RbCdLaF6 (P312) by r2SCAN+D3(BJ)-ATM (remark: doubtful) => hole effective mass (harmonic mean over directions) 6.550 m_0
cubic SrHfF6 (Fm-3m) by PBEsol => shear modulus (VRH average) 19.45 GPa, E_Hill 51.82 GPa, C11 135.8 GPa, C12 9.44 GPa, C44 6.30 GPa
half-Heusler TiPtGe, -3% (110) biaxial strain by TPSS => energy relative to the unstrained structure 29.58 meV atom⁻¹, mean in-plane stress σ_∥ (positive = tensile) -9.207 GPa
half-Heusler HfPtGe (F-43m) by mTASK => average electron effective mass 0.97 m_0
cubic K2HfWO6 (Fm-3m) by PBEsol => static dielectric constant 91.1
W2Ge3 (I4/mmm) by optPBE-vdW => DOS within ~0.2 eV of E_F 0.516 states/eV per atom
tetragonal Ti4Ru4C3N (I4mm) by vdW-DF-cx => DOS within ~0.4 eV of E_F 0.547 states/eV per atom
orthorhombic Ag2SiSeTe2 (Cmc2_1) by HISS+SOC => calculated electronic band gap 1.34 eV
AgNiTe2 (R-3m) by SevenNet-l3i5 (machine-learned potential) => shear modulus (VRH average) 8.30 GPa, E_Hill 23.90 GPa, C11 86.34 GPa, C12 53.86 GPa, C13 58.22 GPa, C33 85.14 GPa
K3H2F (Immm) by SG4 => V/N 21.1 Å^3/atom
rhombohedral ordered Ge0.375Si0.625 (R3m), +0.8% uniaxial strain parallel to [0001] by PET-OMAD-S (machine-learned potential) => lowest ω_opt(Γ) (< 0 if imaginary) 55.45 cm-1
NaLiV2S4 (P-3m1) by PBEsol => C13 39.22 GPa, C33 152.7 GPa, C44 50.61 GPa, VRH Poisson's ratio 0.221, aggregate compressional wave velocity V_P 6.747 km/s, transverse acoustic velocity v_T in polycrystalline form 4.039 km/s